At the r2SCAN+D4 level, ordered Hf0.5Ti0.5Cl2 (P1) shows a computed band gap of 0.44 eV.
At the DFT (PBEsol) level, As1 Pt1 Sr1 (P6_3/mmc) shows a resistivity at 300 K of 50.3 μΩ cm.
At the HSE06 hybrid DFT level, alpha-Cs2MoO4 (Pnma) shows a computed least direct gap of 6.19 eV.
At the HSE06 hybrid DFT level, As1 Be1 P1 (P2_1) shows a computed least direct gap of 2.36 eV, a density of 3.40 g/cm³ and an energy above competing phases of 76 meV/atom.
According to r2SCAN+D4, Cl2 O5 W2 (Fmm2) has a computed Kane energy of the transition across the least direct gap of 1.58 eV.
As measured, C1 Nb1 (cubic, Fm-3m) has a cohesive energy of 8.17 eV per atom (atomization energy from thermochemical data at 298 K). As measured, C1 Nb1 (rock-salt, Fm-3m) has a density of 7.6 g/cm³. According to r2SCAN meta-GGA, C1 Nb1 (P6_3/mmc) has a density of 7.77 g/cm³, a cohesive energy of 7.65 eV/atom and a states at Fermi level of 0.24 per eV per atom.
According to HSE06 hybrid DFT, Au3TaTe4 (P-43m) has a computed band gap of 1.79 eV.
According to phonons alone in r2SCAN, at 300 K, Ca3 N1 Na1 (P6_3/mmc) has a mean free path of electrons at 300 K in r2SCAN of 19.3 nm.
At the PBEsol with the coupling to phonons level, Cu2As (P4/nmm) shows a Sommerfeld coefficient γ of 3.27 mJ/(mol K²).
At the r2SCAN meta-GGA level, zircon-type PbThV2O8 (I-4m2) shows a net moment of 0.00 μB per atom.
According to r2SCAN meta-GGA, Ag1 Lu1 Te2 (P-42_1m) has a bulk modulus of 49 GPa, a shear modulus of 24 GPa and a Young's modulus of 62 GPa.
At the anisotropic Eliashberg theory in PBEsol level, Ag2 In1 Y1 (Fm-3m) shows a superconducting temperature by anisotropic Eliashberg theory of 0.1 K.